{"compound": "Co", "space_group": "P6₃/mmc, no. 194", "system": "decohesion at a (0001) layer of niobium atoms substituting for cobalt, Nb coverage 4.78 atoms nm⁻² or 1 per 4 primitive 1×1 cells, no net cell charge, cleavage through a 1.98 Å interlayer gap", "method": "DFT-PBEsol", "energy per unit area to pull the two half-crystals rigidly apart by 0.25 Å [J/m^2]": 0.396, "energy per unit area to pull the two half-crystals rigidly apart by 0.45 Å [J/m^2]": 1.024, "energy per unit area to pull the two half-crystals rigidly apart by 0.56 Å [J/m^2]": 1.407, "energy per unit area to pull the two half-crystals rigidly apart by 0.65 Å [J/m^2]": 1.722, "energy per unit area to pull the two half-crystals rigidly apart by 0.9 Å [J/m^2]": 2.543, "energy per unit area to pull the two half-crystals rigidly apart by 1.4 Å [J/m^2]": 3.778}
{"compound": "Si", "space_group": "Fd-3m", "system": "cleavage through a sheet of In on Si sites in the (100) plane, 1.69 In per nm² or 1 per 4 primitive cells of the plane, neutral cell, cut between atomic planes 1.36 Å apart", "method": "DFT-r2SCAN", "energy per unit area to pull the two half-crystals rigidly apart by 0.25 Å [J/m^2]": 0.237, "energy per unit area to pull the two half-crystals rigidly apart by 0.45 Å [J/m^2]": 0.677, "energy per unit area to pull the two half-crystals rigidly apart by 0.65 Å [J/m^2]": 1.227, "energy per unit area to pull the two half-crystals rigidly apart by 0.9 Å [J/m^2]": 1.939, "energy per unit area to pull the two half-crystals rigidly apart by 1.4 Å [J/m^2]": 3.015, "energy per unit area to pull the two half-crystals rigidly apart by 2.2 Å [J/m^2]": 3.851}